First-principles data

We ran PBEsol ΔSCF on r²SCAN geometries on a pair made of lanthanum replacing zirconium and strontium replacing hafnium in HfZrO₄ (Pc, No. 7) (polar orthorhombic phase, Hf and Zr in alternate (001) planes, charge -1, atom: Sr with 7 O at 2.31 to 2.50 Å, part of the defect) (remark: such values missed their lab check, which had only other elements) and found that its core-level Sr 3d binding-energy shift (relative to Sr on Hf's site at charge -2) is 0.60 eV.

When a pair made of strontium replacing hafnium and an oxygen vacancy defect in m-HfO₂ (charge -2, on the O site with 3 Hf at 2.04 to 2.14 Å, atom: Sr with 6 O at 2.28 to 2.56 Å, part of the defect) is calculated with r²SCAN ΔSCF (remark: such values missed their lab check, which had only other elements), the core-level Sr 3d binding-energy shift (relative to Sr on Hf's site at charge -2) is 0.11 eV, the initial-state part of the Sr 3d shift (relative to Sr on Hf's site at charge -2) is 0.36 eV and the final-state (screening) part of the Sr 3d shift (relative to Sr on Hf's site at charge -2) is -0.25 eV.